| Compound | Symmetry | Theory | Result |
|---|---|---|---|
| InO$_5$PV | P$\bar{1}$ | r²SCAN+U | pressure coefficient of the band gap dE_g/dP 3.1 meV/GPa; calculated V(dE_g/dV) -0.35 eV; calculated direct band gap deformation potential ∂E$_g$,dir/∂ln V 0.23 eV; d(log moment)/d(log volume) 0.07; modulus of hydrostatic compression 110 GPa |
| GeHfTe$_3$ | Pnma | r²SCAN+rVV10 | pressure coefficient of the band gap dE_g/dP -25.6 meV/GPa; calculated V(dE_g/dV) 0.52 eV; calculated direct band gap deformation potential ∂E$_g$,dir/∂ln V 0.52 eV; modulus of hydrostatic compression 20.3 GPa |
| BaAlF5 | P212121 | DFT (r2SCAN) | pressure coefficient of the band gap dE_g/dP 156 meV/GPa; calculated V(dE_g/dV) -6.65 eV; calculated direct band gap deformation potential ∂E$_g$,dir/∂ln V -6.65 eV; modulus of hydrostatic compression 42.6 GPa |
| CaMnO$_2$ | Pmmn | r²SCAN+U | pressure coefficient of the band gap dE_g/dP 27.4 meV/GPa; calculated V(dE_g/dV) -3.70 eV; calculated direct band gap deformation potential ∂E$_g$,dir/∂ln V -3.55 eV; d(log moment)/d(log volume) 0.10; modulus of hydrostatic compression 135 GPa |